First-principles data

- RuLu (#221): r²SCAN electron-phonon coupling constant λ 0.361, electrons' mean free path at 300 K 11.49 nm
- PbBaI (#166), under uniaxial strain of +1% in the [11-20] direction: rVV10 (remark: without LO-TO splitting) highest zone-center phonon frequency 113 cm⁻¹
- Mg2PdIr (#225): r²SCAN formation energy -0.5 eV per atom
- NaLiAl2Se4 (I-4): LDA mean electron effective mass 0.24 electron masses
- pseudobrookite-type aluminum titanate, biaxially strained by +0.75% in the (100) plane: PET-MAD-S 1.6 (machine-learned potential) volume 10 Å³ per atom
- NiAuIn2 (R3m), on the lattice of NiAuAg2: r²SCAN lowest optical phonon at the zone centre (negative if imaginary) 38.97 cm⁻¹
- Nb2ZrN3 (#155): MACE-MPA-0 (machine-learned potential) volume 11 Å³ per atom
- Ir4NbTa3La2 (#21): MACE-MPA-0 (machine-learned potential) shear modulus (Hill average) 42.67 GPa, Young's modulus (Hill average) 116.1 GPa, highest zone-centre vibration of the computed cell 206.6 cm⁻¹, energy of mixing from LaTa2Ir2 and LaNb2Ir2 in the I4/mmm structure 0.713 meV/atom, Poisson's ratio (Hill average) 0.361, longitudinal speed of sound in a polycrystal 3.889 km/s
- Al6InSb7 (#160): r²SCAN bulk modulus 54 GPa
- HfZn3Mg3O8 (#12): SOGGA mean electron effective mass 0.26 electron masses
- AgScBaTe2Se (#63): r²SCAN+D3(BJ)-ATM hole mass (harmonic mean over directions) 0.330 m_e, energy of mixing from BaScAgSe3 and BaScAgTe3 in the Cmcm structure -0.243 meV/atom
- cobalt phosphosulfide (#31), under uniaxial strain of -2% in the [100] direction: LDA volume 13 Å³ per atom
- ZrTi2C3 (#71): r²SCAN resistivity at 300 K 19 μΩ cm
- ordered Cd0.75Hg0.25Se (#221): GGA-PBEsol density of states within about 0.4 eV of the Fermi level 0.263 states/eV per atom, highest zone-centre vibration of the computed cell 161.7 cm⁻¹
- HfGeS4 (I41/a): r²SCAN mean electron effective mass 0.26 electron masses
- ZrTiC (Pmmn): r²SCAN+rVV10 (remark: doubtful: it includes the strain energy of another functional's geometry) formation energy -0.7 eV per atom